DFT (r2SCAN) gives orthorhombic Ti2W2C3 in Imm2 a volume of 11.3 Å³ per atom. hybrid DFT (HSE06) gives CsSnSb in R3m a theoretical smallest direct gap of 0.623 eV. rSCAN predicts that LuCuSSe in P3m1 (remark: doubtful: it includes the strain energy of another functional's geometry) has a formation energy of -1.46 eV per atom. DFT-PBEsol predicts that cubic La3ScS in Pm-3m has a shear modulus (Hill average) of 26.33 GPa, a Young's modulus (Hill average) of 67.45 GPa, an elastic constant C11 of 117.1 GPa, an elastic constant C12 of 18.43 GPa, an elastic constant C44 of 16.82 GPa and a Poisson's ratio (Hill average) of 0.281. PBEsol+SOC gives orthorhombic Gd2MnFe2 in Immm (under an applied pressure of 2.5 GPa) a density of states within about 0.2 eV of the Fermi level of 1.097 states/eV per atom, a largest spin moment on one atom of 6.855 μB and a largest orbital moment on one atom, in size of 0.021 μB. MACE-MPA-0 (machine-learned potential) predicts that rhombohedral MgLa2HfO6 in R3 has a shear modulus (Hill average) of 63.99 GPa, a Young's modulus (Hill average) of 159.3 GPa, an elastic constant C11 of 245.7 GPa, an elastic constant C12 of 111.0 GPa, an elastic constant C13 of 52.24 GPa and an elastic constant C33 of 112.7 GPa. DFT (LDA) predicts that HfTiZn2 in P4mm has a formation energy of -0.16 eV per atom. PET-OMat-S (machine-learned potential) gives NbW2Mo9 in Immm (+1.5% biaxial strain in the (010) plane, other dimensions held) (remark: without LO-TO splitting) a highest zone-center phonon frequency of 242 cm⁻¹.